Simulation summary

tetragonal BC2P(100) slab in #122 | r2SCAN | specific surface energy 2.99 J m-2
YbNiC2 in Amm2, (111) surface | PBEsol | specific surface energy 1.52 J m-2